* phosphorus-doped 4H-SiC (P6_3mc) containing 1.0×10²¹ cm⁻³ of substitutional P_C (2.08% of that sublattice), charge-neutral periodic doping, hexagonal site bonded to 4 silicon atoms, cell fixed to the undoped r2SCAN lattice, dopant site symmetry 3m, no spin-orbit interaction: TASK on r2SCAN geometries (remark: the same calculation in HSE06 missed its lab check; another form is close in energy, and other methods may prefer it) m_opt,∥c (undoped host, RBA, matched electron concentration) 0.554 m_e, m*_opt ⊥ c (undoped host, rigid bands, same n) 0.371 m_e
* aluminium nitride (space group #186), knocked-on aluminum atom, wurtzite-type, 192-atom supercell at 0 K, one trajectory, recoil atom 4-fold coordinated by N, launched with 51.4 eV along [-0.51 0.89 -0.38 -1], 42° from head-on with a bonding partner, N atom 4.3 Å along the launch line and 0.5 Å off it: HSE06 on r2SCAN geometries (remark: not checked against measurements) trajectory's peak potential energy above that of the defect-free crystal 36.19 eV
* vacuum-separated Hf0.5Zr0.5O2 (110) slab containing 8 cation layers and constructed from the monoclinic structure (space group P21/c), Hf and Zr alternating from plane to plane, clean and uncapped: HSE06 on r2SCAN+rVV10 geometries (remark: not checked against measurements; the k-mesh can miss a band edge) EEA from the bulk CB edge on the high-vacuum-level side of the film 1.39 eV, E_vac − E_CBM(bulk) at the face with the lower vacuum level 1.37 eV
* amorphous Ga-Zn oxide (Ga:Zn = 1:2), O atom (neighbours Ga at 1.83 Å (which has 3 O), Ga at 1.85 Å (4 O), Zn at 1.92 Å (4 O); 2.79 Å from the defect) at an O vacancy (charge +1; the missing O was bonded to 1 Ga and 3 Zn; nearest metals Ga at 1.6 Å, Zn at 2.0 Å, Zn at 2.2 Å, Zn at 2.3 Å and Zn at 3.2 Å): DFT (r2SCAN) (remark: a learned potential made the glass; this form is never the stable one in HSE06) atomic s spin population ρs in the PAW sphere 0.007 electrons, atomic p spin population (PAW sphere) 0.039 electrons
* non-crystalline HfO2 with 6.7 surface OH groups per square nanometer, reaction O-H* + Hf(NMe2)4 → O-Hf(NMe2)3* + HNMe2 (Hf(NMe2)4 = tetrakis(dimethylamido)hafnium) at a full inhibitor layer of methoxytrimethylsilane (bound by SiMe3(OMe) + H* → SiC3H9* + CH4O; 2.5 per nm²), at a gas pressure of 10 Pa, in a 1.19 nm² simulation cell: transition-state theory on HSE06-D3(BJ)//r2SCAN+rVV10 (remark: not checked against measurements; a surface atom is drawn up, over an unknown barrier; one patch of a glass that a learned potential made; the top may be a constrained point on the way into the layer; with estimated vibrations) Arrhenius activation energy of the reaction from the adsorbed state at 250 °C 1.62 eV, base-10 logarithm of the unimolecular rate constant from the adsorbed state in s⁻¹ at 250 °C -5.8, decadic logarithm of the reverse reaction rate constant, k in s⁻¹, at 250 °C 5.6, log10 of the reaction probability at 250 °C -16.2
* WO2Cl(ads) on Si-terminated WSi2(112), tetragonal phase: rev-vdW-DF2 (remark: this method missed its lab check on binding energies) harmonic ΔG_ads at 200 °C, 10 Pa -3.29 eV, harmonic ΔG_ads at 300 °C, 10 Pa -2.98 eV, harmonic ΔG_ads at 400 °C, 10 Pa -2.68 eV
* copper (space group #225), 60° dislocation with Burgers vector 1/2⟨110⟩, 1/2⟨110⟩(111) slip system, dislocation line along ⟨110⟩, dipole array with a core–core distance of 22 Å: DFT-PBEsol (remark: not checked against measurements) E/L (core + elastic) 0.553 eV/Å, Kb²/4π 0.267 eV/Å, excess volume per unit length of dislocation line 1.9 Å³/Å
* a-InGaZnO4 cooled at a rate of 3 × 10¹² K/s, O atom (bonded to 1 In, 1 Ga and 2 Zn at 1.87 to 2.32 Å), defect-free, melt-quenched sample 1: LAK on r2SCAN geometries (remark: such values missed their lab check; a learned potential made the glass) C_Q(¹⁷O) -2.24 MHz
* zinc blende Al0.67Sc0.33N with O on 6.25% of the anion sites and compensating vacancies on 2.08% of the cation sites, stress-free, one quasi-random Al31Sc16N45O3 cell: r2SCAN+rVV10 CN_eff(O) 2.8, d_mean(O), bond length 1.839 angstrom
* (11-21) twin boundary of TaN in its WC-type structure: RPBE (remark: not checked against measurements) ideal work of separation 3.86 J/m^2
* reaction Hf(N(CH3)2)2(NH2)* → Hf(N(CH3)2)2(NH)* + H* on Hf/N-terminated HfN(100): RPBE//rev-vdW-DF2 (remark: this method puts whole depositions too far uphill; the program warned about an electronic state) energy of reaction with all species adsorbed separately -0.70 eV
* tetragonal (P42/nmc) HfO2 with Al on 6.25% of the cation sites and compensating vacancies on 1.56% of the O sites, clamped to the polar phase's (111) plane at +1% biaxial strain, in its own lowest orientation, one quasi-random Hf30Al2O63 cell: HSE06 on r2SCAN+rVV10 geometries (remark: not checked against measurements; the tetragonal cell is distorted, and is tetragonal only on average) calculated band gap (counting any defect levels) 5.9 eV
* gas-phase dissociation mmp⁻ → Me2CO + CH2OMe⁻ (rearranged), parent molecule: 1-methoxy-2-methyl-2-propoxyl radical: ωB97M-V//ωB97X-D3(BJ) (remark: not checked against measurements) ΔE of dissociation at 0 K 0.14 eV
* dissociative electron ionisation of an isolated InO2 molecule giving neutral InO, O⁺ and 2 outgoing electrons: ωB97M-V//ωB97X-D3(BJ) (remark: not checked against measurements) 0 K thermochemical limit for the reaction 16.02 eV
* W at the Σ9 symmetric tilt GB in bcc Mo with boundary plane (114) and tilt axis [1-10], Mo-site substitution, solute areal density 1.19 nm⁻²: DFT (r2SCAN) (remark: the solute's site lies off the boundary plane) smallest distance between an tungsten atom and any molybdenum atom 2.69 angstrom, q_Bader(W solute) -0.12 e, extra boundary-normal displacement of the grains compared with the clean boundary (positive = expansion) 0.00 angstrom
* bare Ru(0001), reaction AlMe2(OiPr) → AlMe(OiPr)* + Me* (AlMe2(OiPr) = isopropoxodimethylaluminium) at a full inhibitor layer of butanethiol (bound by BuSH → C4H9S* + ½ H2; 5.7 per nm²), less one molecule per cell,, 1.57 nm² cell, gas at 10 Pa: transition-state theory on r2SCAN+rVV10 (remark: not checked against measurements; from a constrained structure, not a true saddle; the top may be a constrained point on the way into the layer; with estimated vibrations) Arrhenius activation energy of the reaction from the adsorbed state at 250 °C 0.25 eV, log10(ν / s⁻¹) of the reaction out of the adsorbed state at 250 °C 12.1, base-10 logarithm of the unimolecular rate constant from the adsorbed state in s⁻¹ at 250 °C 9.6, decadic logarithm of the reverse reaction rate constant, k in s⁻¹, at 250 °C 2.5, log10 of the forward rate per site in s⁻¹ at 250 °C, ignoring the reverse reaction 0.7
* GaN:La (33.3 cat%), layered hexagonal structure with the layers fixed flat, zero external stress, random alloy modelled by one Ga32La16N48 SQS: DFT (LDA) (remark: not checked against measurements) cell length a 3.560 angstrom, c 5.197 angstrom
* zinc-blende CdS (space group F-43m), interstitial C: hybrid DFT (HSE06) closest carbon–sulfur distance, charge state +4 1.71 angstrom, closest carbon–sulfur distance, charge state +3 1.75 angstrom, closest carbon–sulfur distance, charge state +1 1.59 angstrom, closest carbon–sulfur distance, charge state 0 1.66 angstrom
* Al at the Σ9 (221)[1-10] symmetric tilt grain boundary in fcc Rh, one solute atom per 0.87 nm²: DFT-PBEsol (remark: the same calculation in r2SCAN missed its lab check) impurity segregation energy from substitutional solution in bulk rhodium, energetically most favourable site (negative if bound) -0.08 eV
* alpha-quartz silicon(IV) oxide (space group #154), complex of a sulfur atom occupying an oxygen lattice site and a sulfur atom occupying an oxygen lattice site, charge 0, atom: S with 2 Si at 2.08 to 2.09 Å, part of the defect: DFT (r2SCAN) ground-state Bader charge of S -1.39 e
* the reaction CHCNCH* → CHNCC* + H* on Al/Co-terminated CoAl(110): RPBE//rev-vdW-DF2 (remark: not checked against measurements) energy of reaction with all species adsorbed separately 0.31 eV
* zinc- and tungsten-codoped wurtzite AlN, with 6.25% and 2.08% of cation sites occupied, respectively, stress-free, single Al44Zn3WN48 special quasirandom structure, collective polarization reversal through the hexagonal-BN-like intermediate: r2SCAN+rVV10 (remark: this method missed its lab check; real films switch at far lower fields) Ec,int from the path's maximum slope, forward direction 27.8 MV/cm, intrinsic Ec from the steepest slope of the path (backward) 28.7 MV/cm
* cobalt disilicide (space group #225), aluminum in an interstitial position: PBEsol + defect scattering theory (remark: not checked against measurements; may not be converged with the cell's size) residual resistivity per atomic percent in the dilute limit 2.17 μΩ cm per at.%
* two-atom system of uncharged Ni and Hf in free space, spin-polarized (unrestricted), lowest state found: scalar-relativistic r2SCAN net number of unpaired electrons at 0.3 Å 4, net number of unpaired electrons at 0.35 Å 4, net number of unpaired electrons at 0.4 Å 4, net number of unpaired electrons at 0.45 Å 4, net number of unpaired electrons at 0.5 Å 4, net number of unpaired electrons at 0.6 Å 4
* gas-phase dissociation InMe2(OH2) → InMe(OH2) + CH3: ωB97M-V//ωB97X-D3(BJ) (remark: not checked against measurements) D_0 1.18 eV
* unsupported (100) slab of rutile TiO2 (space group P42/mnm) containing 6 cation layers, (2×2) surface cell of 54 Å², 1 H2O adsorbed per side: PBEsol on r2SCAN+rVV10 geometries (remark: not checked against measurements; sensitive to the arrangement of H) absolute electrostatic potential energy difference between the vacuum regions on either side of the slab 0.01 eV
* H in place of one Ti atom 1.0 Å below the Si-terminated C54-TiSi2(111) surface, axes a < b < c, H sits at the side of the vacancy, whose formation is included: r2SCAN+rVV10 on rescaled rev-vdW-DF2 geometries (remark: the same calculation in rev-vdW-DF2 missed its lab check on pure metals; the clean surface is partly reconstructed) substitution energy (H taken from gaseous ½ H2, Ti returned to solid Ti) 2.53 eV, E_segr from a like site at 4.7 Å depth to this site (negative if exothermic) -1.60 eV
* gas-phase dissociation ZrF4(NHMe2)⁺ (in loosely held pieces) → ZrF3(NHMe2)⁺ + F: ωB97M-V//ωB97X-D3(BJ) (remark: not checked against measurements) ΔE of dissociation at 0 K 3.52 eV
* gas-phase reaction SiMe2Cl2 + H2O → SiMe2Cl(OH) + HCl: r2SCAN-D4//PBE0-D3(BJ) reaction enthalpy ΔHr at T = 298 K -5.0 kJ mol⁻¹
* gas-phase ion-pair formation e⁻ + SiPhCl2 → SiCl2⁻ + Ph⁺ + e⁻: PBE0-D3(BJ)//ωB97X-D3(BJ) (remark: not checked against measurements) 0 K thermochemical limit for the reaction 9.53 eV
* the gas-phase dissociative ionization e⁻ + BN → N⁺ + B + 2 e⁻, parent molecule: boron mononitride: ωB97M-V//ωB97X-D3(BJ) (remark: not checked against measurements) 0 K thermochemical limit for the reaction 19.09 eV
* dimerized (100) surface of Si0.5Ge0.5 with (2×1) periodicity and one hydrogen atom adsorbed on each dimer atom, Hf atom (in Cl3Hf; bonded to 3 Cl, and to Si of the surface) of the adsorbed product of the step Si-H* + HfCl4 → Si-HfCl3* + HCl, coverage 0.82 × 10¹⁴ cm⁻²: PBEsol ΔSCF on r2SCAN+rVV10 geometries (remark: its lab check passed, but had no case like this; one random arrangement of the alloy; its calibration, in a metal, may not carry over; the product may have lower forms; less sure, as electrons probably drifted into a level that the hole pulls down; less sure for a transition metal in a compound) Hf 4f7/2 core-level binding energy (CLBE, from the surface's pre-adsorption vacuum level, aligned to one measured peak) 21.15 eV